PBEsol ΔSCF on r2SCAN+rVV10 geometries run on clean β-Si3N4(0001) surface, N atom (bonded to C and Ta) of intact adsorbed Ta(NtBu)(NEt2)3, 0.67 nm⁻² coverage (remark: not checked against measurements; the surface is metastable, as it has a lower form) finished: core-level N 1s binding-energy shift (relative to N bonded to C and Ta in gaseous Ta(NtBu)(NEt2)3) = 1.44 eV
r2SCAN ΔSCF on r2SCAN+rVV10 geometries run on amorphous InGaZnO4 with 6.9 OH groups/nm², N atom (bonded to 2 C and Si, and to Ga of the surface) of intact adsorbed SiH2(NEt2)2, 0.43 nm⁻² coverage (remark: not checked against measurements; one small patch, and a learned potential made the glass; the surface is metastable, as it has a lower form; at best metastable, as a reacted form is lower; a bond of the surface opens) finished: core-level N 1s binding-energy shift (relative to N bonded to 2 C and Si in gaseous SiH2(NEt2)2) = 0.00 eV, initial-state part of the N 1s shift (relative to N bonded to 2 C and Si in gaseous SiH2(NEt2)2) = 1.37 eV, final-state (screening) part of the N 1s shift (relative to N bonded to 2 C and Si in gaseous SiH2(NEt2)2) = -1.37 eV
r2SCAN ΔSCF on r2SCAN+rVV10 geometries run on clean TiN(100), N atom (in H6NSi2; bonded to 2 Si, and to Ti of the surface) of the adsorbed product of the step SiH3(NSi2H6) → SiH3* + NSi2H6*, 0.86 nm⁻² coverage (remark: not checked against measurements; the program warned about the relaxation's electronic state; the product may have lower forms) finished: core-level N 1s binding-energy shift (relative to N bonded to 3 Si in gaseous SiH3(NSi2H6), after adding the adsorbate-free surface's work function) = -3.41 eV, initial-state part of the N 1s shift (relative to N bonded to 3 Si in gaseous SiH3(NSi2H6), after adding the adsorbate-free surface's work function) = -1.02 eV, final-state (screening) part of the N 1s shift (relative to N bonded to 3 Si in gaseous SiH3(NSi2H6), after adding the adsorbate-free surface's work function) = -2.39 eV
r2SCAN ΔSCF on r2SCAN+rVV10 geometries run on hydroxylated monoclinic HfO2(-111) surface (2.3 terminal OH/nm², 2.3 bridging OH/nm²), N atom (in C7H12HfNO; bonded to 2 C and Hf, and to Hf of the surface) of the adsorbed product of the step O-Hf(C5H5)(NMe2)2* + H2O → O-Hf(C5H5)(NMe2)(OH)* + HNMe2 (earlier: HfCp(NMe2)3 binds at O-H and loses NMe2 as HNMe2), 0.76 nm⁻² coverage (remark: not checked against measurements; the product may have lower forms) finished: core-level N 1s binding-energy shift (relative to N bonded to 2 C and Hf in gaseous HfCp(NMe2)3, a mean over 3 such atoms) = 0.24 eV, initial-state part of the N 1s shift (relative to N bonded to 2 C and Hf in gaseous HfCp(NMe2)3, a mean over 3 such atoms) = 1.25 eV, final-state (screening) part of the N 1s shift (relative to N bonded to 2 C and Hf in gaseous HfCp(NMe2)3, a mean over 3 such atoms) = -1.01 eV